DFT results

According to r2SCAN, Y₄HfZn₅ in P4/mmm has a mean Bader basin volume (Y) of 17.4 Å³, a mean Bader basin volume (Hf) of 18.1 Å³ and a mean Bader basin volume (Zn) of 25.5 Å³.

According to r2SCAN, Zr₄Fe₄Si₇ in I4/mmm has a largest spin moment within a sphere of 1.73 μB and a best other order less best altermagnet of -21 meV per magnetic atom.

According to r2SCAN, Lu₅Re₂C₇ in Cmmm has an elastic constant (C44) of 141 GPa, an elastic constant (C55) of 68.1 GPa and an elastic constant (C66) of 91.0 GPa.

According to r2SCAN, LaMg₂Pd₄Zn in R3̄m has an absorption of a small sphere in water (400 to 700 nm) of 26 μm²/μm³ and an absorption of a small sphere in water (700 to 1350 nm) of 3.8 μm²/μm³.